| compound | space group | case | method | energy of formation [eV] |
|---|---|---|---|---|
| Mg2ScTi3S8 | R-3m | neutral Ti vacancy, 28-atom cell, from the pure elements | DFT-PBEsol | 3.67 |
| KNa2P | Pmmn | neutral interstitial P, 32 atoms per supercell, pure elements as reference | DFT-PBEsol | 0.39 |